Task: estimate the PBEsol result for the point defect W_Gd in fergusonite gadolinium tantalate (space group C2/c) (substituted fraction x = 1/4).
Answer: a-axis length 6.951 angstrom, b-axis lattice constant 11.00 angstrom, cell length c 4.993 angstrom, ⟨d⟩ from the doped site to its 8 NNs 2.346 angstrom and volume change per atom -2.215 %

Task: estimate the PBEsol result for a vanadium-for-titanium substitution in orthorhombic As1 Co1 Ti1 (space group Pnma) (substituted fraction x = 1/8).
Answer: a-axis length 6.122 angstrom, b-axis lattice constant 3.655 angstrom, cell length c 6.955 angstrom, ⟨d⟩ from the doped site to its 11 NNs 2.702 angstrom and volume change per atom -0.725 %

Task: estimate the r2SCAN result for a neutral O interstitial in Ta2W3Mo3 (space group Pmm2) (32-atom cell, from the pure elements).
Answer: E_form -0.8 eV

Q: What does HSE06 give for the point defect V_Li[0] in trigonal Al1 H6 Li1 Rb2 (space group P-3m1) (60-site supercell)?
A: The calculated largest gap near EF is 3.257 eV, the calculated energy gap between occupied and unoccupied states is 0.000 eV, the total spin moment ms of the cell is 1 Bohr magnetons and the largest single-site spin moment (m_max) is 0.039 Bohr magnetons.